First-principles data

When a Ga dangling bond (backed by three As) near the interface of HfO2 on GaAs(110) (1.0 Å into the GaAs from interface 1, the upper (110) face of GaAs against HfO2, total charge 0, reaction: Ga-H → bare Ga + H in a nearby bond) is calculated with r²SCAN (remark: one path at one site in one model; the bonds that change differ from those named; not checked against measurements), the E$_{TS}$ − E$_{IS}$ is 1.71 eV, the backward barrier is 0.53 eV and the energy of reaction (final minus initial state) is 1.18 eV.
We ran binary-encounter-Bethe (BEB) theory on G0W0 levels//ωB97X-D3(BJ) on gaseous SeHPh (name: hydrido(phenyl)selenium) (remark: not checked against measurements) and found that its E(σ$_{max}$) for electron-impact ionization is 68 eV.
When Ir on Al's site in α-Al2O3 (R-3c) (charge +2, spin 1, about C1 symmetry, nucleus: O with 3 Al at 1.88 to 2.04 Å and 1 Ir at 1.93 Å, 1.93 Å from the atom with the most spin) is calculated with HSE, the ¹⁷O A-tensor eigenvalue of smallest magnitude is 4.46 MHz, the intermediate-magnitude principal value of the ¹⁷O hyperfine tensor is 5.54 MHz, the ¹⁷O HFC principal value A$_{ii}$ (greatest in magnitude) is -28.5 MHz and the core contribution to the ¹⁷O Fermi contact term is 8.46 MHz.
We ran rev-vdW-DF2 on AlH3(N(CH3)3) adsorbed on Al-terminated Al3Ti(110) precovered with 7.1 CH3 per nm² (in-plane cell area 1.4 nm²) (remark: an adsorbed state may be short-lived; the layer has a lower arrangement that the search missed; the search may have missed a lower arrangement of the layer; the layer is metastable) and found that its maximum Al-H bond length within the adsorbate is 1.91 Å.
We ran HISS on a Sn substitutional on Zn in sphalerite ZnSe (net magnetization 1 μB (q = +1), 0 μB (q = 0)) and found that its total mass-weighted distortion ΔQ (+1/0) is 3.10 amu^½ Å and its peak atomic displacement for the +1/0 charge-state pair is 0.16 Å.
We ran B3LYP-D4/C-PCM with no outer waters on [Cd(C$_{5}$H$_{7}$O$_{2}$)(OH)(H$_{2}$O)$_{2}$] (solvent: water) (distorted trigonal bipyramidal, singlet, ligand bound by 2 carbonyl O; ligand, in any protonation state: acetylacetonate) and found that its shortest bond length from Cd to the ligand's carbonyl O is 2.221 Å, its longest bond length from Cd to the ligand's carbonyl O is 2.276 Å, its Cd–O(hydroxide) bond distance is 2.120 Å, its length of the shortest Cd–OH₂ bond is 2.397 Å and its greatest cadmium–oxygen bond length to an aqua ligand is 2.443 Å.
We ran HSE on Mo on Sn's site in rutile SnO2 (P42/mnm) (charge 0, spin 1, about C2h symmetry, nucleus: O with 1 Mo at 2.03 Å and 2 Sn at 2.07 to 2.08 Å, 2.03 Å from the atom with the most spin, mean of 2 alike) and found that its ¹⁷O A-tensor eigenvalue of smallest magnitude is 0.71 MHz, its intermediate-magnitude principal value of the ¹⁷O hyperfine tensor is 0.96 MHz, its ¹⁷O HFC principal value A$_{ii}$ (greatest in magnitude) is 4.43 MHz and its core contribution to the ¹⁷O Fermi contact term is 0.54 MHz.
When a Si dangling bond (backed by three Si, a model of the Pb1 centre) near the interface of model 3 of the SiO$_{2}$/Si(001) interface (1.0 Å into the Si from interface 1, total charge 0, reaction: Si-H → H in one of that atom's back bonds) is calculated with HSE (remark: one path at one site in one model; this method missed its lab check), the E$_{TS}$ − E$_{IS}$ is 1.94 eV, the backward barrier is 0.05 eV and the energy of reaction (final minus initial state) is 1.89 eV.
We ran r2SCAN+rVV10 + harmonic transition-state theory on rescaled r2SCAN geometries and vibrations on interstitial F (F$_{i}$) diffusion in ZrSi$_{2}$ (Cmcm, #63) (along the [100] axis of maximum diffusivity) (remark: not checked against measurements; most of the impurity would be trapped at vacancies, so a measured diffusivity would be lower) and found that its log10 of the diffusion coefficient in m²/s at 100 °C is -14.4, its log10 of the diffusion coefficient in m²/s at 400 °C is -10.7, its log10 of the diffusion coefficient in m²/s at 800 °C is -8.9, its activation energy for diffusion from the Arrhenius slope at 400 °C is 0.62 eV and its log₁₀ of the diffusivity prefactor in m²/s at 400 °C is -6.0.
When Ni at an interstitial site in Ga$_{3}$AlP$_{4}$ (P$\bar{4}$3m, #215) (alloy with ordered site occupancies) is calculated with HSE (remark: a lower state may be missing; this method missed its lab check on levels), the zero-phonon line (ZPL) for electron capture at q = +1 is 1.29 eV, the relaxation energy for electron capture in charge state +1 is 0.19 eV, the average phonon energy for electron capture in charge state +1 is 27 meV, the lower bound on the Huang–Rhys factor S for electron capture in charge state +1 is 7.1, the configuration-coordinate crossing-point barrier for electron capture by the +1 charge state is 1.54 eV and the vertical emission energy for radiative electron capture by the +1 state is 1.09 eV.
We ran rev-vdW-DF2 on an ordered monolayer of the phosphonic acid C6H7O3P (R-PO(OH)2 → RPO3H* + ½ H2, R = phenyl) on bare W(110) surface (2-molecule cell, 4.04 molecules/nm²) (remark: a ring has leant over, and binds through its carbons; a proton has passed between the heads, so the equation gives their average form) and found that its mean molecule–substrate bond count is 6.5 per molecule and its average length of the bonds between the molecule's carbon and surface tungsten is 2.43 Å.
When the reaction Rh(acac)(cod)* → Rh(cyclo[CH2CH2CHCHCH2CHCHCH])(acac)* + H* on Rh(111) precovered with 7.6 O per nm² (1.57 nm² cell, acac: acetylacetonate, cod: 1,5-cyclooctadiene) is calculated with harmonic transition-state theory on r2SCAN+rVV10//rev-vdW-DF2 (remark: the same calculation in rev-vdW-DF2 missed its lab check on clean surfaces' barriers; the layer rearranges into a higher form than its reference, and a lower one may exist; the layer has a lower arrangement that the search missed; the search may have missed a lower arrangement of the layer; the slab's lower magnetic state isn't used; may be too fast, as any rise to the separated fragments isn't counted), the log10 k$_{fwd}$ (s⁻¹) at 200 °C is -3.6, the log10 k$_{fwd}$ (s⁻¹) at 300 °C is -0.7 and the log10 k$_{fwd}$ (s⁻¹) at 400 °C is 1.3.